Calculated properties

Calculations on a single Si adatom on Pt(100) with transition-state theory on PBEsol with r²SCAN+rVV10's prefactor (remark: the same calculation in r2SCAN+rVV10 missed its lab check on barriers) yield an adatom hop rate per path along the easy diffusion direction at 25 °C of 3e-14 s⁻¹, an adatom hop rate per path along the easy diffusion direction at 100 °C of 6.2e-09 s⁻¹, an adatom hop rate per path along the easy diffusion direction at 250 °C of 0.0072 s⁻¹ and an adatom hop rate per path along the easy diffusion direction at 400 °C of 16 s⁻¹.

Calculations on a lone Ti adatom on 1.5% biaxially compressed Rh(111) with transition-state theory on RPBE with PBEsol's prefactor (remark: not checked against measurements) yield an adatom hop rate per path along the easy diffusion direction at 25 °C of 8.8e+07 s⁻¹, an adatom hop rate per path along the easy diffusion direction at 100 °C of 7.2e+08 s⁻¹, an adatom hop rate per path along the easy diffusion direction at 250 °C of 7.8e+09 s⁻¹ and an adatom hop rate per path along the easy diffusion direction at 400 °C of 2.9e+10 s⁻¹.